According to PBEsol, FeSeS (P2/m) (1 + 1 superlattice) has a V/N of 14.6 A^3/atom.